Calculated properties

O hopping along O-Si⁴⁺-O in amorphous SiO2, model G (around 62: Si-O-Si 130° and 134°) at +5.0% strain by PET-MAD (a learned potential) => energy change in the hop -0.556 eV, migration barrier 1.62 eV
B diffusion (q = +1) via O-Si⁴⁺-O around site 24 in thick, rough SiO2/Si(001) interface model C (Si-O-Si bond angles of 136° and 125°) by PET-MAD (a learned potential) => energy change in the hop -0.365 eV, migration barrier 2.18 eV
Si diffusion hop via the Si³⁺-O-Si⁴⁺ bridge in Si(110)/SiO2 interface model D (across 3, ∠Si-O-Si = 125°) by PET-MAD (a learned potential) => energy change in the hop 0.599 eV, migration barrier 1.27 eV